Computed values

According to r²SCAN+rVV10, monoclinic RbHfSe2F [#11] has an unsigned quadrupole coupling constant (QCC) of Hf of 1255 MHz, a highest zero-field quadrupole resonance frequency of the Hf nuclei of 269 MHz, a F-site Vzz of 3.81 ×10²¹ V/m² and a quadrupole asymmetry parameter for fluorine of 0.08.
At the r²SCAN level, tetragonal CeNiAsO [#129] shows an unsigned quadrupole coupling constant (QCC) of As of 10.7 MHz, a highest zero-field quadrupole resonance frequency of the As nuclei of 5.42 MHz, an O-site Vzz of 0.74 ×10²¹ V/m², a quadrupole asymmetry parameter for oxygen of 0.15, an unsigned quadrupole coupling constant (QCC) of O of 0.459 MHz and a highest zero-field quadrupole resonance frequency of the O nuclei of 0.137 MHz.
At the r²SCAN level, MgZr2Ga9 [P4/mmm] shows an unsigned quadrupole coupling constant (QCC) of Zr of 0.859 MHz and a highest zero-field quadrupole resonance frequency of the Zr nuclei of 0.258 MHz.
At the r²SCAN+rVV10 level, tetragonal CsGeIBr2 [#123] shows an unsigned quadrupole coupling constant (QCC) of Ge of 12.7 MHz, a highest zero-field quadrupole resonance frequency of the Ge nuclei of 2.12 MHz, an I-site Vzz of 46.2 ×10²¹ V/m², a quadrupole asymmetry parameter for iodine of 0.00, an unsigned quadrupole coupling constant (QCC) of I of 769 MHz and a highest zero-field quadrupole resonance frequency of the I nuclei of 231 MHz.
At the r²SCAN+rVV10 level, hexagonal GdScH2Cl4 [#187] shows an unsigned quadrupole coupling constant (QCC) of Sc of 12.5 MHz and a highest zero-field quadrupole resonance frequency of the Sc nuclei of 2.69 MHz.
At the r²SCAN+rVV10 level, monoclinic C13H14BrNO [#4] shows an unsigned quadrupole coupling constant (QCC) of N of 3.80 MHz, a highest zero-field quadrupole resonance frequency of the N nuclei of 2.97 MHz, a Br-site Vzz of 73.0 ×10²¹ V/m², a quadrupole asymmetry parameter for bromine of 0.06, an unsigned quadrupole coupling constant (QCC) of Br of 545 MHz and a highest zero-field quadrupole resonance frequency of the Br nuclei of 273 MHz.
At the r²SCAN+U level, trigonal Ba3Co3(TeO6)(PO4)2 [#150] shows an unsigned quadrupole coupling constant (QCC) of Co of 58.8 MHz, a highest zero-field quadrupole resonance frequency of the Co nuclei of 12.5 MHz, a P-site Vzz of -1.02 ×10²¹ V/m², a quadrupole asymmetry parameter for phosphorus of 0.01, a Te-site Vzz of -1.15 ×10²¹ V/m² and a quadrupole asymmetry parameter for tellurium of 0.00.
At the r²SCAN level, K2Th(BO3)2 [R-3m] shows an unsigned quadrupole coupling constant (QCC) of Th of 1376 MHz, a highest zero-field quadrupole resonance frequency of the Th nuclei of 413 MHz, a B-site Vzz of 2.67 ×10²¹ V/m², a quadrupole asymmetry parameter for boron of 0.00, an unsigned quadrupole coupling constant (QCC) of B of 2.62 MHz and a highest zero-field quadrupole resonance frequency of the B nuclei of 1.31 MHz.
According to r²SCAN, UNi2Ge2 [I4/mmm] has an unsigned quadrupole coupling constant (QCC) of Ge of 39.2 MHz and a highest zero-field quadrupole resonance frequency of the Ge nuclei of 6.53 MHz.
According to r²SCAN+rVV10, hexagonal Sr3Cu [#193] has an unsigned quadrupole coupling constant (QCC) of Cu of 5.87 MHz and a highest zero-field quadrupole resonance frequency of the Cu nuclei of 2.94 MHz.
At the r²SCAN level, rhombohedral Ti3Nb3Ir2 [#155] shows an unsigned quadrupole coupling constant (QCC) of Nb of 122 MHz and a highest zero-field quadrupole resonance frequency of the Nb nuclei of 20.4 MHz.
At the r²SCAN level, Na2LiInF6 [P21/c] shows an unsigned quadrupole coupling constant (QCC) of Li of 0.045 MHz, a highest zero-field quadrupole resonance frequency of the Li nuclei of 0.023 MHz, an In-site Vzz of 2.05 ×10²¹ V/m², a quadrupole asymmetry parameter for indium of 0.47, an unsigned quadrupole coupling constant (QCC) of In of 38.3 MHz and a highest zero-field quadrupole resonance frequency of the In nuclei of 6.27 MHz.